PET-OMat-S (machine-learned potential) run on Ni2SSe (space group P-6m2), (11-20) face, 5.4 Å thick finished: specific surface energy = 0.40 J m-2
revPBE run on Nb2AsP (space group Imm2), (010) surface, 6.8 Å film (remark: doubtful: it includes the strain energy of another functional's geometry) finished: specific surface energy = 2.21 J m-2
MACE-MPA-0 (machine-learned potential) run on Ru2Ni (space group P-3m1), (11-20) face, 3.9 Å thick finished: specific surface energy = 2.51 J m-2
SevenNet-0 (machine-learned potential) run on RuNiGeSi (space group P21/m), (001) face, 6.5 Å thick finished: specific surface energy = 1.02 J m-2
PBEsol run on LiNiCdIn (space group F-43m), (110) face, 6.8 Å thick (remark: doubtful: it includes the strain energy of another functional's geometry) finished: specific surface energy = 1.02 J m-2
r2SCAN run on Hf2Al3 (space group Fdd2), (100) face, 4.7 Å thick finished: specific surface energy = 1.89 J m-2
PET-OMAD-S (machine-learned potential) run on orthorhombic PtSi (space group Pnma), (100) surface, 8.4 Å film finished: specific surface energy = 1.66 J m-2
PBEsol run on VNiP (space group F-43m), (110) surface, 3.8 Å film finished: specific surface energy = 1.72 J m-2
r2SCAN+rVV10 run on rocksalt CsCl, (110) face, 4.9 Å thick (remark: doubtful: it includes the strain energy of another functional's geometry) finished: specific surface energy = 0.24 J m-2
RPBE run on Na2Bi2S3Te (space group Cm), (010) face, 10.4 Å thick (remark: doubtful: it includes the strain energy of another functional's geometry) finished: specific surface energy = 0.34 J m-2
PBEsol run on LiInF4 (space group Pbcn), (010) face, 11.7 Å thick finished: specific surface energy = 0.58 J m-2
SevenNet-l3i5 (machine-learned potential) run on PtCdPb (space group P4/nmm), (100) surface, 11.8 Å film finished: specific surface energy = 0.46 J m-2
r2SCAN+D4 run on CuPt-ordered InGaAs2, (11-20) face, 12.5 Å thick (remark: doubtful: it includes the strain energy of another functional's geometry) finished: specific surface energy = 0.68 J m-2
PBEsol run on TiTaSi4 (space group F222), (110) face, 4.1 Å thick finished: specific surface energy = 2.19 J m-2
PBE run on BaZrFe4P4 (space group C2/m), (010) face, 7.7 Å thick (remark: doubtful) finished: specific surface energy = 1.20 J m-2
PBEsol run on hexagonal K3Sb, (0001) face, 16.0 Å thick finished: specific surface energy = 0.20 J m-2
optB88-vdW run on NiCu (space group P-6m2), (11-20) face, 4.9 Å thick (remark: doubtful: it includes the strain energy of another functional's geometry) finished: specific surface energy = 2.53 J m-2
PBEsol run on fluorite CdF2 (space group Fm-3m), (110) face, 5.8 Å thick (remark: doubtful: it includes the strain energy of another functional's geometry) finished: specific surface energy = 0.63 J m-2
PBE run on Co2Cu (space group I4/mmm), (100) face, 5.1 Å thick finished: specific surface energy = 2.03 J m-2
LAK run on In2AlP3 (space group Imm2), (010) surface, 18.2 Å film (remark: doubtful: it includes the strain energy of another functional's geometry) finished: specific surface energy = 0.79 J m-2
r2SCAN run on TaNbC2 (space group P-6m2), (11-20) surface, 9.3 Å film finished: specific surface energy = 2.41 J m-2
PBEsol run on BaSr4O5 (space group Immm), (010) face, 5.2 Å thick finished: specific surface energy = 0.45 J m-2
PBE run on tetragonal SiS2 (space group I-42d), (110) face, 11.4 Å thick (remark: doubtful: it includes the strain energy of another functional's geometry) finished: specific surface energy = 0.57 J m-2
optB88-vdW run on WMoC (space group R3m), (11-20) face, 4.5 Å thick (remark: doubtful: it includes the strain energy of another functional's geometry) finished: specific surface energy = 3.41 J m-2